Computed values

1. MgSiO3 [C2/m], (100) surface, 6.3 Å film: HSE06@PBE electron affinity 2.51 eV